First-principles data

Calculations on monoclinic InGa<sub>4</sub>NAs<sub>4</sub> in Cm with r2SCAN yield a shortest nearest-neighbor distance of 1.975 angstrom.
Calculations on monoclinic Y<sub>2</sub>IrSi<sub>2</sub> in C2/m with r2SCAN yield a shortest nearest-neighbor distance of 2.424 angstrom.